Cs5AgS3 (space group P-62m) by PBEsol (remark: doubtful: it includes the strain energy of another functional's geometry) -> formation energy -0.84 eV per atom